First-principles data

compound & symmetry & system & functional & remark & result \\
\hline
product complex of the gas-phase abstraction Co(tmeda)Cl2 + NH2 → Co(CH3N(CH2)CH2CH2N(CH3)CH3)Cl2 + NH3 & - & triplet; tmeda: tetramethylethylenediamine & ωB97X-D3(BJ) & spin-contaminated & entropy change from the isolated reactants at 298 K and 1 bar -152.0 J/(mol K); Co–N distance for the extra bond between the two reactants 2.25 Å; Mayer bond index of the additional Co–N bond joining the two reactants 0.33; Σq_Hirshfeld (atoms of reactant 1) -0.02 e; excess of spin-up over spin-down electrons on the first reactant's atoms 1.96 \\
acidic Ga–P hydrolysis (cluster: Ga(OH)2(H2O)-PH2, model for: GaP, etchant: aq. H3O⁺) & - & 1 further explicit water, etchant at 1 mol/L, hydrolysis & PBE0-D3(BJ)/SMD//B3LYP-D4 & this method missed its lab check; includes the metal's uptake of water; the metal may hold too few waters; with so few waters the separated reactants lie too high, so the etchant seems too reactive & G(product complex) − G(separated reactants) at 25 °C -5.9 kJ mol⁻¹ \\
clean NiAl(110) surface & - & ordered monolayer of the phosphonic acid C4H11O3P (R-PO(OH)2 → RPO3* + H2, R = butyl) & r²SCAN+rVV10 on rev-vdW-DF2 geometries & not checked against measurements; a small difference, which magnifies errors; at one density or more, the molecules pull a cation off the surface, and may etch it & incremental reaction energy per added molecule (3.46 → 4.33 nm⁻², negative if exothermic) 0.6 eV \\
OH-terminated α-cristobalite SiO2(101) with 4.9 OH nm⁻² as single silanols & - & reaction O-H* + Ge(OEt)4 → O-Ge(OEt)3* + EtOH (first ligand exchange), 1.63 nm² cell & r²SCAN+rVV10 & - & new Ge-O bond length in the product 1.75 Å \\
Re substitutional at the Sn site of freestanding single-layer 1T-SnS2 & - & - & r²SCAN+rVV10+SOC & such values missed their lab check & ε(2+/+) − Ev -0.42 eV; Ec − ε(2+/+) 2.38 eV; Fermi-level position of the +2/+1 charge-state transition, with the vacuum level as zero -7.53 eV; ε(+/0) − Ev 0.21 eV; Ec − ε(+/0) 1.75 eV; Fermi-level position of the +1/0 charge-state transition, with the vacuum level as zero -6.90 eV \\
the gas-phase oxidative addition CuI + CH4 → CuH(CH3)I & - & - & transition-state theory with Eckart tunneling on ωB97M-V//ωB97X-D3(BJ) & this method missed its lab check on rates; needs a change of spin, so may be far slower; may be far slower at low pressure; a path in another spin may be far faster & triplet-channel log_10(reaction probability per collision) at 100 °C and p → ∞ -52.2; triplet-channel log_10(reaction probability per collision) at 200 °C and p → ∞ -41.5; triplet-channel log_10(reaction probability per collision) at 300 °C and p → ∞ -34.4; triplet-channel log_10(reaction probability per collision) at 400 °C and p → ∞ -29.4 \\
rutile germanium dioxide & #136 & Rh at the Ge position (RhGe), net spin 2 μB at charge +1 and 1 μB at charge 0 & DD-r²SCAN & - & ΔQ (+1/0) 0.89 amu^½ Å; maximum atomic displacement between charge states +1 and 0 0.04 Å \\
Cr adatom on monolayer 1H-MoS2 (free-standing, one S vacancy in the upper face) under 2% biaxial tension & - & - & HSE06+rVV10 on r²SCAN+rVV10 geometries & the same calculation in r2SCAN+rVV10 missed its lab check; the top is a crossing of two electronic states & ETS − E_free atom for penetration through the sheet 1.08 eV; transition-state energy of through-layer migration, adatom on the pristine layer as reference 2.58 eV \\
4H-silicon carbide & - & vanadium at the Si position paired with Cl at the C position, 4H polytype, charge -1, spin 3/2, on the hexagonal site of C and the hexagonal site of Si, about Cs symmetry, nucleus: C with 3 Si at 1.83 to 1.84 Å and 1 V at 1.99 Å, 1.99 Å from the atom with the most spin, mean of 3 alike & r²SCAN on HSE06 geometries & in a test radical the isotropic part was over 25% off the all-electron value & A_iso(¹³C) -7.94 MHz; anisotropic ¹³C HFC A_aniso (A∥ = A_iso + 2A_aniso) -0.56 MHz \\
m-zirconia & - & vacancy on the O sublattice paired with Ta at the Zr position (VO–TaZr), in its lowest form at each charge & DD-r²SCAN & not checked against measurements & lowest principal elastic dipole moment at charge +1 and EF = Ev (positive sign: defect expands the lattice) -8.9 eV; middle of the three eigenvalues of the elastic dipole P, charge state q = +1, Fermi level pinned at the VBM, P > 0 for expansion -7.0 eV; largest elastic dipole eigenvalue at charge +1, Fermi energy at the valence-band maximum (positive if the lattice expands) -4.7 eV \\
gallium arsenide (GaAs) & - & Zr at the Ga position (ZrGa), in its lowest form at each charge & DD-r²SCAN & - & relaxation volume at charge +1, Fermi level at the top of the valence band 14.8 Å3; charge-state +1 relaxation volume, Fermi level pinned to the conduction band edge 33.1 Å3; change in formation energy per unit tensile biaxial strain in the (001) plane for charge state +1 with the Fermi level at the valence band maximum -79 meV/%; dE^f/dε under [110] uniaxial tension, charge state +1, EF = EV -39 meV/% \\
H-covered NbN(100) at a coverage of 15.5 H atoms/nm², starting from the clean surface & - & 0.78 nm² cell & r²SCAN+rVV10 & a rebuilt layer, which a real surface needn't reach & mean q_Bader(N) before modification, lifted surface N bonded to 3 added H atoms -1.72 e; mean Bader charge after the modification, lifted surface N bonded to 3 H of the added atoms -1.18 e; average pre-modification N–Nb bond distance over the unbroken backbonds of lifted surface N coordinated to 3 added H 2.234 Å; avg. N–Nb backbond length, post-modification (intact bonds only, raised surface N with 3 added H attached) 2.306 Å \\
aqueous oxidation of the Ge-Ge bond of GeH3-GeH3 (a cluster model of germanium) by H2SO5 & - & 3 further explicit waters, etchant at 1 mol/L, its parts already together, one-step oxidation & ωB97M-V/C-PCM//B3LYP-D4 & this method missed its lab check & ΔGRC relative to isolated reactants (T = 25 °C) 40.3 kJ mol⁻¹; G(product complex) − G(separated reactants) at 25 °C -333.8 kJ mol⁻¹ \\
polar orthorhombic (Pca21) Hf0.5Zr0.5O2 with Al on 6.25% of the cation sites, Gd on 6.25% of the cation sites and compensating vacancies on 3.12% of the O sites & - & stress-free, one quasi-random Hf14Zr14Al2Gd2O62 cell, lowest unconstrained path found for polarization reversal in 32 formula units & r²SCAN+rVV10 & not checked against measurements & polarization switching barrier 46.7 meV per formula unit \\
gaseous RuF2Cl & - & name: chlorodifluororuthenium & G0W0@ωB97X-D3(BJ)//ωB97X-D3(BJ) & not checked against measurements & ionization energy of occupied level 19, counted from the highest, degenerate levels grouped 17.5 eV; ionization energy of occupied level 20, counted from the highest, degenerate levels grouped 24.9 eV; ionization energy of occupied level 21, counted from the highest, degenerate levels grouped 35.9 eV; ionization energy of occupied level 22, counted from the highest, degenerate levels grouped 36.5 eV \\
α-alumina & #167 & Pd at the Al position (PdAl), charge 0, spin 1/2, about C1 symmetry, nucleus: O with 3 Al at 1.83 to 1.97 Å and 1 Pd at 1.98 Å, 1.98 Å from the atom with the most spin & HSE06 & - & ¹⁷O isotropic hyperfine coupling constant -13.3 MHz; anisotropic part b of the ¹⁷O hyperfine interaction (A∥ = a_iso + 2b) -3.49 MHz; ¹⁷O quadrupole coupling constant -4.80 MHz; asymmetry of the EFG tensor 0.65; net spin within the atom's Voronoi cell 0.015 electrons; local s-channel spin population (PAW-sphere projection) 0.002 electrons \\